Calculations on trigonal CoNi3PtGe (P3m1, no. 156) with r²SCAN yield a net magnetic moment μ of 0.5 μ_B/atom.
With r²SCAN, we obtain for rhombohedral Ta7Mo (R-3m, no. 166) (+3.6% uniaxial strain along [1-100], other dimensions held) a DOS within ~0.2 eV of EF of 1.185 states/eV per atom, a strain energy of 19.58 meV atom⁻¹ and an axial stress under uniaxial loading (tensile positive) of 9.480 GPa.
With MACE-MPA-0+D3(BJ) (machine-learned potential), we obtain for chalcopyrite AgGaS2 (I-42d) (+0.8% biaxial strain in the (100) plane) a strain energy of 0.390 meV atom⁻¹ and an average of the two in-plane principal stresses (tension taken as positive) of 0.369 GPa.
With r²SCAN+rVV10, we obtain for MoBr4 (C2/m) (+1.6% uniaxial strain along [001], other dimensions held) a net magnetic moment μ of 0.2 μ_B/atom.